DFT results

B1 Nb2 Sc3 Sn3 (P6_3/mcm) by r2SCAN meta-GGA → formation energy -0.52 eV/atom